When As1 Cd1 Cs1 in P6₃/mmc (element: Cs) is calculated with PBEsol, harmonic, the PBEsol frequency of the lowest zone-center optical mode (imaginary given as negative) is 36 1/cm, the GGA-PBEsol frequency of the top Gamma-point phonon excluding the LO shift is 188 1/cm, the PBEsol frequency of the softest cell-doubling mode (negative values denote imaginary modes) is 21 1/cm, the most negative phonon frequency (PBEsol, 0 if no imaginary modes) is 0 1/cm, the ω_max (PBEsol phonons) is 205 1/cm and the average phonon wavenumber in GGA-PBEsol is 91 1/cm.

We ran PBEsol, harmonic on Cs1 In2 Te4 Tl1 in I422 (element: Tl) and found that its PBEsol frequency of the lowest zone-center optical mode (imaginary given as negative) is -5 1/cm, its GGA-PBEsol frequency of the top Gamma-point phonon excluding the LO shift is 181 1/cm, its PBEsol frequency of the softest cell-doubling mode (negative values denote imaginary modes) is -11 1/cm, its most negative phonon frequency (PBEsol, 0 if no imaginary modes) is -11 1/cm and its ω_max (PBEsol phonons) is 182 1/cm.